Computed values

a Si dangling bond (backed by three O) near the interface of SiO2 on Si0.75Ge0.25(110) strained to Si (4.3 Å into the amorphous SiO2 from interface 2, total charge 0, reaction: Si-H + H2O → Si-OH + H2) was studied in r²SCAN+rVV10 + transition-state theory with a kT/h prefactor (remark: one path at one site in one model; may include a change elsewhere in the stack; not checked against measurements), where its order of magnitude, log10(k/s⁻¹), of the forward rate with zero-point vibrational energy correction at 125 °C equals 4.1, its order of magnitude, log10(k/s⁻¹), of the forward rate with zero-point vibrational energy correction at 400 °C equals 7.9, its decadic logarithm of the ZPVE-corrected rate constant of the reverse reaction in s⁻¹ at 125 °C equals -14.1 and its decadic logarithm of the ZPVE-corrected rate constant of the reverse reaction in s⁻¹ at 400 °C equals -2.8.